When the step H2* + Br* → HBr* + H* on the (110) facet of Mo is calculated with r2SCAN+rVV10//rev-vdW-DF2 (remark: not checked against measurements), the surface reaction energy ΔE, each adsorbate in its own cell is 1.65 eV.